At the PBEsol+U level, the silver nickel fluoride AgNiF4 in P21/c, no. 14 (90° spin spiral) (remark: doubtful) shows a magnetic energy difference E − E(FM start) of 11.23 meV per Ni atom. According to PBEsol, ZnNiO2 in R3m (spins 90° spiral) (remark: doubtful) has a magnetic energy difference E − E(FM start) of 84.79 meV per Ni atom. According to HSE06, the potassium nickel gallium fluoride KNiGaF6 in P312, no. 149 (120° spin spiral) (remark: doubtful: the k-mesh, or the interpolation on it, may be too coarse) has a magnetic energy difference E − E(FM start) of -0.359 meV per Ni atom. According to rev-vdW-DF2, C2N2NiSSe in Cm, no. 8 (↑↑↓ spin order) (remark: doubtful) has a magnetic energy difference E − E(FM start) of 5.731 meV per Ni atom.